We ran r2SCAN on L12 TaCo3 [Pm-3m] (+0.75% (001) biaxial strain) and found that its lowest ω_opt(Γ) (< 0 if imaginary) is 172.6 cm^-1.
When V2B3 [Cmcm] (+2% biaxial strain in the (001) plane) is calculated with PBEsol, the lowest ω_opt(Γ) (< 0 if imaginary) is 183.7 cm^-1.
We ran PBEsol on In2AlGaS4 [I-42m] and found that its lowest ω_opt(Γ) (< 0 if imaginary) is -56.07 cm^-1.
We ran PBEsol on LaCuZnGa2 [I-4m2] and found that its lowest ω_opt(Γ) (< 0 if imaginary) is 51.57 cm^-1.
We ran HSE06 on Zn2GeTe4 [I-42m] (uniaxial [100] strain of +1.5%, laterally clamped) and found that its lowest ω_opt(Γ) (< 0 if imaginary) is 54.66 cm^-1.
When Ir4P4Te3S [R3] (+1.5% (0001) biaxial strain) is calculated with MACE-MPA-0 (machine-learned potential), the lowest ω_opt(Γ) (< 0 if imaginary) is 97.15 cm^-1.
We ran PBEsol on TiAg [Pmma] and found that its lowest ω_opt(Γ) (< 0 if imaginary) is 92.84 cm^-1.
We ran r2SCAN on LaFe2C2 [I4/mmm] and found that its lowest ω_opt(Γ) (< 0 if imaginary) is 96.97 cm^-1.